{"formula": "baddeleyite (ZrO2)", "case": "aluminum at the zirconium position adjacent to gallium at the zirconium position, charge state 0", "xc": "r2SCAN", "Bader charge of Zr (one atom 4.4 Å from the defect's centre) [e]": 2.67, "Bader charge of O (one atom 4.9 Å from the defect's centre) [e]": -1.34}